Simulation summary

| crystal | space group | system | theory | result |
|---|---|---|---|---|
| MnPt7 | Fm-3m | (111) surface | RPBE | energy of hydrogen adsorption with the revised Perdew–Burke–Ernzerhof (RPBE) functional -0.42 eV; energy of oxygen adsorption with the revised Perdew–Burke–Ernzerhof (RPBE) functional 0.94 eV; difference in energy of adsorption (H minus O) at the GGA-RPBE level -1.36 eV |
| BaTeO3 | P21/m | - | G0W0 from r²SCAN, before the exciton | one-shot GW bandgap before subtracting the exciton binding energy 4.87 eV |